First-principles data

hybrid DFT (HSE06) gives the vanadium oxide V3O4 (space group I4/mmm) (remark: doubtful) a magnetic moment per atom of 0.38 Bohr magnetons per atom.
DFT-LDA predicts that Li3CeBi2 (space group P-3m1) (+0.75% biaxial strain in the (10-10) plane) has a magnetic moment per atom of 0.16 Bohr magnetons per atom.
r2SCAN+rVV10 predicts that Fe6BGe2 (space group P-62m) has a magnetic moment per atom of 1.52 Bohr magnetons per atom.
vdW-DF-cx gives Ir2AsPO8 (space group Imm2) (remark: doubtful: the cell isn't fully relaxed) a magnetic moment per atom of 0.08 Bohr magnetons per atom.
r2SCAN+D3(BJ) predicts that AgCuAsO4 (space group I-4) (+4.5% shear strain between [100] and [001]) has a magnetic moment per atom of 0.14 Bohr magnetons per atom.
hybrid DFT (HSE06) predicts that BaFeSeO6 (space group P312) has a magnetic moment per atom of 0.22 Bohr magnetons per atom.
DFT (r2SCAN) predicts that the Ir-Au compound IrAu2 (space group I4/mmm) has a magnetic moment per atom of 0.28 Bohr magnetons per atom.
DFT (PBEsol) predicts that the barium cobalt fluoride BaCoF6 (space group R-3m) has a magnetic moment per atom of 0.12 Bohr magnetons per atom.
hybrid DFT (HSE06) predicts that theta-MnN (space group I4/mmm) (+2.4% biaxial strain in the (001) plane, other dimensions held) has a magnetic moment per atom of 0.00 Bohr magnetons per atom.
DFT (PBEsol) gives the V-Co-Al compound V2Co3Al (space group P4/mmm) a magnetic moment per atom of 0.64 Bohr magnetons per atom.
rVV10 predicts that RuNO2F6 (space group Cmmm) (at 4.5 GPa) (remark: doubtful: it relaxed to a cell whose proportions differ from the given one's by over 8%) has a magnetic moment per atom of 0.30 Bohr magnetons per atom.
DFT (PBEsol) gives Fe3GaAl2 (space group P4/mmm) (-3.6% biaxial strain in the (001) plane) a magnetic moment per atom of 0.35 Bohr magnetons per atom.